DFT results

r2SCAN+rVV10 predicts that the Re-Pd compound RePd5 (space group No. 65) has a DOS within ~0.2 eV of E_F of 0.851 states/eV per atom.
DFT-r2SCAN gives C15b MgYNi4 (uniaxial strain ∥ [110]: -1%) a DOS within ~0.2 eV of E_F of 0.756 states/eV per atom, a total energy per atom referenced to zero strain of 0.746 meV atom⁻¹ and a uniaxial stress σ (positive in tension) of -1.682 GPa.
HSE12s predicts that indium selenide (In3Se4) (space group No. 166) (uniaxial strain ∥ [1-100]: -3.6%) has a DOS within ~0.2 eV of E_F of 0.153 states/eV per atom.
DFT (LDA) gives LaPdSi2 (space group Cmcm) (+2.25% biaxial strain in the (001) plane) a DOS within ~0.2 eV of E_F of 0.449 states/eV per atom.
vdW-DF-cx gives Ti2W2Co2NiPt (space group No. 65) (biaxially strained by -0.5% in the (001) plane) a DOS within ~0.2 eV of E_F of 0.959 states/eV per atom.
optB86b-vdW gives the Sc-Hf-Co-Ni compound ScHfCoNi (space group No. 216) a DOS within ~0.2 eV of E_F of 0.858 states/eV per atom and a mean carrier speed at the Fermi energy of 4.095 10⁵ m/s.
DFT-PBEsol gives Sr4Ga2Ge2BiAs (space group No. 6) a DOS within ~0.2 eV of E_F of 0.271 states/eV per atom.
MS-PBEl predicts that trigonal BaSi2 (space group P-3m1) has a DOS within ~0.2 eV of E_F of 0.251 states/eV per atom and a mean carrier speed at the Fermi energy of 5.599 10⁵ m/s.
DFT (LDA) gives Ni5GeS2 (space group No. 139) a DOS within ~0.2 eV of E_F of 0.614 states/eV per atom.
DFT-r2SCAN gives La4Ga3Sn (space group Pmm2) a DOS within ~0.2 eV of E_F of 0.843 states/eV per atom.
HSEsol gives hexagonal tungsten carbide (uniaxial strain ∥ [1-100]: +2.4%) a DOS within ~0.2 eV of E_F of 0.100 states/eV per atom, a total energy per atom referenced to zero strain of 12.81 meV atom⁻¹ and a uniaxial stress σ (positive in tension) of 16.70 GPa.
LDA (VWN) predicts that the Mg-Hf-Au-Ga compound Mg2HfAu2Ga2 (space group No. 166) has a DOS within ~0.2 eV of E_F of 0.389 states/eV per atom.
DFT (LDA) predicts that Cu2SiSe4 (space group No. 121) has a DOS within ~0.2 eV of E_F of 0.791 states/eV per atom.
HISS gives the Sc-Li-Ga compound Sc2LiGa2 (space group No. 127) a DOS within ~0.2 eV of E_F of 0.544 states/eV per atom.
AM05 predicts that scandium nickel silicide (ScNi3Si2) (space group No. 191) has a DOS within ~0.2 eV of E_F of 0.783 states/eV per atom.
r2SCAN+SOC gives indium telluride (InTe2) (space group No. 164) (biaxially strained by -1% in the (10-10) plane) a DOS within ~0.2 eV of E_F of 0.527 states/eV per atom and a mean carrier speed at the Fermi energy of 7.189 10⁵ m/s.
DFT-r2SCAN predicts that vanadium niobium oxide (VNbO4) (space group No. 115) has a DOS within ~0.2 eV of E_F of 0.049 states/eV per atom, a spin polarization P close to the Fermi level of 67.86 % and a highest spin moment of any atom of 1.845 μB.
DFT-r2SCAN predicts that Y3HfN4 (space group Cmmm) has a DOS within ~0.2 eV of E_F of 0.136 states/eV per atom.
DFT-PBEsol predicts that Gd4BiSbN4 (space group P4/mmm) has a DOS within ~0.2 eV of E_F of 0.593 states/eV per atom, a spin polarization P close to the Fermi level of 34.88 %, a shear modulus (VRH average) of 18.42 GPa, a polycrystalline Young's modulus (Hill) of 48.66 GPa, a C11 of 88.46 GPa and a C12 of 44.12 GPa.
HSE06+D3(BJ) gives Nb2ZrSeTe5 (space group No. 156) (biaxially strained by -2.4% in the (0001) plane) a DOS within ~0.2 eV of E_F of 0.447 states/eV per atom.
DFT-r2SCAN predicts that HfZr3Ni2Ge2Si2 (space group No. 8) (biaxially strained by -4.5% in the (010) plane) (remark: doubtful: the average over energy may be far from the value at the Fermi level itself, and can even change the other way) has a DOS within ~0.2 eV of E_F of 0.408 states/eV per atom.
DFT (LDA) predicts that FeCo2Ga (space group Fm-3m) (+1.6% biaxial strain in the (001) plane) has a DOS within ~0.2 eV of E_F of 0.374 states/eV per atom, a mean carrier speed at the Fermi energy of 4.813 10⁵ m/s, a spin polarization P close to the Fermi level of 23.38 % and a highest spin moment of any atom of 2.665 μB.
DFT-r2SCAN predicts that HfZr2CrC4 (space group C2/m) (on the lattice of HfTi2CrC4) has a DOS within ~0.2 eV of E_F of 0.256 states/eV per atom, a spin polarization P close to the Fermi level of 42.63 % and a highest spin moment of any atom of 1.729 μB.
revTPSS gives lanthanum rhodium iron arsenide (La2Rh4FeAs3) (space group No. 115) a DOS within ~0.2 eV of E_F of 0.584 states/eV per atom, a spin polarization P close to the Fermi level of -12.38 % and a highest spin moment of any atom of 2.785 μB.